[RPBE on r2SCAN geometries] ruthenium in place of an tantalum atom in amorphous Cu50Ta50, site-averaged (remark: not checked against measurements; a learned potential made the glass; only 2 sites gave a value; sites were chosen for an easy hop of the host's atom): energy gained on bringing a Ta vacancy from far away to a neighbouring site = -0.39 eV, migration barrier into a neighboring Ta vacancy = 0.86 eV
[PBEsol on r2SCAN geometries] vanadium in place of an tantalum atom in amorphous Ru50Ta50, site-averaged (remark: not checked against measurements; a learned potential made the glass; only 1 site gave a value; sites were chosen for an easy hop of the host's atom): energy gained on bringing a Ta vacancy from far away to a neighbouring site = -0.04 eV
[PBEsol on r2SCAN geometries] Rh on Ta's site in amorphous Ta50N32O18, mean over sites (remark: not checked against measurements; a learned potential made the glass; some hops differ from the host atom's; sites were chosen for an easy hop of the host's atom): energy gained on bringing a Ta vacancy from far away to a neighbouring site = -0.23 eV
[PBEsol on r2SCAN geometries] aluminum in place of an tantalum atom in amorphous Ta4N, site-averaged (remark: not checked against measurements; a learned potential made the glass; some hops differ from the host atom's; sites were chosen for an easy hop of the host's atom): energy gained on bringing a Ta vacancy from far away to a neighbouring site = 0.01 eV, activation energy of the vacancy hop relative to that of Ta itself (difference in barriers minus vacancy binding) = -0.37 eV
[r2SCAN] rhodium in place of an tantalum atom in amorphous Ru37Ta37N26, site-averaged (remark: not checked against measurements; a learned potential made the glass; only 2 sites gave a value; sites were chosen for an easy hop of the host's atom): energy gained on bringing a Ta vacancy from far away to a neighbouring site = -0.52 eV, migration barrier into a neighboring Ta vacancy = 0.83 eV, activation energy of the vacancy hop relative to that of Ta itself (difference in barriers minus vacancy binding) = -0.16 eV
[PBEsol on r2SCAN geometries] sodium in place of an tantalum atom in amorphous TaN, site-averaged (remark: not checked against measurements; a learned potential made the glass; only 1 site gave a value; sites were chosen for an easy hop of the host's atom): energy gained on bringing a Ta vacancy from far away to a neighbouring site = 0.10 eV, migration barrier into a neighboring Ta vacancy = 0.15 eV, activation energy of the vacancy hop relative to that of Ta itself (difference in barriers minus vacancy binding) = -1.23 eV
[RPBE on r2SCAN geometries] boron in place of an tantalum atom in amorphous Ta36Si14N50, site-averaged (remark: not checked against measurements; a learned potential made the glass; some hops differ from the host atom's; only 1 site gave a value; sites were chosen for an easy hop of the host's atom): energy gained on bringing a Ta vacancy from far away to a neighbouring site = -0.10 eV, activation energy of the vacancy hop relative to that of Ta itself (difference in barriers minus vacancy binding) = -0.29 eV
[PBEsol on r2SCAN geometries] W on Ta's site in amorphous Cu50Ta50, mean over sites (remark: not checked against measurements; a learned potential made the glass; some hops don't start from their lowest state; only 2 sites gave a value; sites were chosen for an easy hop of the host's atom): energy gained on bringing a Ta vacancy from far away to a neighbouring site = -0.37 eV, migration barrier into a neighboring Ta vacancy = 0.72 eV
[PBEsol on r2SCAN geometries] magnesium in place of an tantalum atom in amorphous Ta50N32O18, site-averaged (remark: not checked against measurements; a learned potential made the glass; sites were chosen for an easy hop of the host's atom): energy gained on bringing a Ta vacancy from far away to a neighbouring site = 0.23 eV
[r2SCAN] rhodium in place of an tantalum atom in amorphous Ni50Ta50, site-averaged (remark: not checked against measurements; a learned potential made the glass; only 2 sites gave a value; sites were chosen for an easy hop of the host's atom): energy gained on bringing a Ta vacancy from far away to a neighbouring site = -0.44 eV, migration barrier into a neighboring Ta vacancy = 0.61 eV
[RPBE on r2SCAN geometries] Nb on Ta's site in amorphous Ta36Si14N50, mean over sites (remark: not checked against measurements; a learned potential made the glass; only 1 site gave a value; sites were chosen for an easy hop of the host's atom): energy gained on bringing a Ta vacancy from far away to a neighbouring site = -0.15 eV, migration barrier into a neighboring Ta vacancy = 0.71 eV, activation energy of the vacancy hop relative to that of Ta itself (difference in barriers minus vacancy binding) = -0.16 eV
[r2SCAN] beryllium in place of an tantalum atom in amorphous Ta2N, site-averaged (remark: not checked against measurements; a learned potential made the glass; only 2 sites gave a value; sites were chosen for an easy hop of the host's atom): energy gained on bringing a Ta vacancy from far away to a neighbouring site = 0.49 eV, activation energy of the vacancy hop relative to that of Ta itself (difference in barriers minus vacancy binding) = -0.52 eV
[RPBE on r2SCAN geometries] gold in place of an tantalum atom in amorphous Ta2N, site-averaged (remark: not checked against measurements; a learned potential made the glass; some hops differ from the host atom's; only 1 site gave a value; sites were chosen for an easy hop of the host's atom): energy gained on bringing a Ta vacancy from far away to a neighbouring site = 0.53 eV, activation energy of the vacancy hop relative to that of Ta itself (difference in barriers minus vacancy binding) = -0.95 eV
[r2SCAN] ruthenium in place of an tantalum atom in amorphous Ir45Ta55, site-averaged (remark: not checked against measurements; a learned potential made the glass; only 2 sites gave a value; sites were chosen for an easy hop of the host's atom): energy gained on bringing a Ta vacancy from far away to a neighbouring site = -0.85 eV, migration barrier into a neighboring Ta vacancy = 0.75 eV
[RPBE on r2SCAN geometries] tungsten in place of an tantalum atom in amorphous TaN, site-averaged (remark: not checked against measurements; a learned potential made the glass; some hops don't start from their lowest state; some hops differ from the host atom's; sites were chosen for an easy hop of the host's atom): energy gained on bringing a Ta vacancy from far away to a neighbouring site = -0.22 eV, activation energy of the vacancy hop relative to that of Ta itself (difference in barriers minus vacancy binding) = 0.07 eV
[r2SCAN] Cu on Ta's site in amorphous Ta50C25N25, mean over sites (remark: not checked against measurements; a learned potential made the glass; some hops differ from the host atom's; only 2 sites gave a value; sites were chosen for an easy hop of the host's atom): energy gained on bringing a Ta vacancy from far away to a neighbouring site = 0.06 eV